First-principles data

MnIr3O8 [R-3m] / rev-vdW-DF2+SOC / mean density of states in a window of roughly ±0.4 eV centred on E_F: 0.583 states/eV per atom / highest spin magnetic moment among all atomic sites: 2.818 Bohr magnetons / largest absolute orbital contribution to an atom's magnetic moment: 0.052 Bohr magnetons
PdNi4Cu4In3 [P3m1], at 9 GPa / BLYP / mean density of states in a window of roughly ±0.4 eV centred on E_F: 0.480 states/eV per atom
MgScRhPt [P42/mmc] / r²SCAN / mean density of states in a window of roughly ±0.4 eV centred on E_F: 0.284 states/eV per atom
TiMo3S2Te6 [P3m1], at 1.5 GPa / rev-vdW-DF2 / mean density of states in a window of roughly ±0.4 eV centred on E_F: 0.378 states/eV per atom
CoPd5 [P-62m], spins up-up-down / PBEsol / mean density of states in a window of roughly ±0.4 eV centred on E_F: 1.559 states/eV per atom / spin polarization near the Fermi level: -15.55 % / highest spin magnetic moment among all atomic sites: 2.177 Bohr magnetons / total energy relative to the calculation initialised with parallel magnetic moments: 80.56 meV per Co atom
AuCu2GaTe4 [Amm2] / r2SCAN-L / mean density of states in a window of roughly ±0.4 eV centred on E_F: 0.454 states/eV per atom
Tl2BiO5 [C2/c], -2.25% uniaxial strain along [100] / HSE06 / mean density of states in a window of roughly ±0.4 eV centred on E_F: 0.145 states/eV per atom
Ti8CoPd3 [P4/mmm] / r²SCAN / mean density of states in a window of roughly ±0.4 eV centred on E_F: 0.683 states/eV per atom / spin polarization near the Fermi level: 2.55 % / highest spin magnetic moment among all atomic sites: 1.190 Bohr magnetons
InBi4Se7 [P-3m1], +2% biaxial strain in the (0001) plane, other dimensions held / rVV10 (remark: doubtful: the average over energy may be far from the value at the Fermi level itself, and can even change the other way) / mean density of states in a window of roughly ±0.4 eV centred on E_F: 0.248 states/eV per atom
Ag2GaSbSe4 [Cmme], on the lattice of Ag2InSbSe4 / r²SCAN / mean density of states in a window of roughly ±0.4 eV centred on E_F: 0.236 states/eV per atom
Ti3Nb2V2N7 [R3m], +2.25% biaxial strain in the (0001) plane / PBEsol / mean density of states in a window of roughly ±0.4 eV centred on E_F: 0.599 states/eV per atom / average in-plane stress (tensile positive): 10.32 GPa
Nb2MoReSe8 [P3m1], -1% biaxial strain in the (0001) plane / rev-vdW-DF2 / mean density of states in a window of roughly ±0.4 eV centred on E_F: 0.543 states/eV per atom